{"formula": "Mg2Al2Se5", "sg": "P-3m1, trigonal", "xc": "r²SCAN+D3(BJ)", "CBM effective mass [m₀]": 0.21}
{"formula": "ScO2", "sg": "C2/m, monoclinic", "case": "under biaxial strain of -2.4% in the (001) plane", "xc": "DFT-r2SCAN", "mean in-plane stress σ_∥ (positive = tensile) [GPa]": -8.523}
{"formula": "Fe5Ni4Si3", "sg": "C2/m", "xc": "DFT-PBEsol", "ΔE_f [eV atom⁻¹]": -0.36}
{"formula": "YbScRh2Te2", "sg": "P-4m2", "xc": "PET-OMat-S (machine-learned potential)", "bulk modulus [GPa]": 106}
{"formula": "Ti5Co4Ag", "sg": "P4/mmm, tetragonal", "case": "+0.5% uniaxial deformation along [110]", "xc": "PBEsol+DMFT", "maximum long-time d-shell magnetic moment in the paramagnetic phase [μ_B]": 0.419, "max. instantaneous d moment [μ_B]": 1.687, "effective mass enhancement": 1.518}
{"formula": "HfTi2MoC2N2", "sg": "C2, monoclinic", "case": "Imm2 atomic arrangement", "xc": "DFT-r2SCAN", "unit cell dimension a [Å]": 6.177, "cell length b [Å]": 8.805, "lattice parameter c [Å]": 4.360, "volumetric mass density [g cm⁻³]": 8.339, "mean nearest-neighbour (NN) spacing [Å]": 2.136}
{"formula": "CsSrH3", "sg": "Pm-3m, cubic", "case": "+1% uniaxial deformation along [001]", "xc": "HSE06@PBE", "theoretical E_g (direct) [eV]": 3.793}
{"formula": "ordered Cd0.75Zn0.25S0.75Se0.25", "sg": "Amm2, orthorhombic", "xc": "DFT-HSE06", "theoretical E_g (direct) [eV]": 1.881, "orientationally averaged effective hole mass (harmonic average) [m₀]": 0.382, "median optical transition energy E_med [eV]": 6.680}
{"formula": "C5FeO5", "sg": "C2/c, monoclinic", "case": "at a pressure of 3 GPa", "xc": "HSE06+D3", "CBM effective mass [m₀]": 3.00}
{"formula": "ordered SnS1.2Te0.8", "sg": "P3m1, trigonal", "case": "under biaxial strain of +0.8% in the (0001) plane", "xc": "rev-vdW-DF2", "cell volume per atom [Å^3/atom]": 26.4}
{"formula": "Pt3RhCo6", "sg": "P3m1", "xc": "DFT-PBEsol", "ΔE_f [eV atom⁻¹]": 0.04}
{"formula": "SiTe3", "sg": "P4/mmm", "xc": "HSE12s", "theoretical band-gap energy [eV]": 0.00}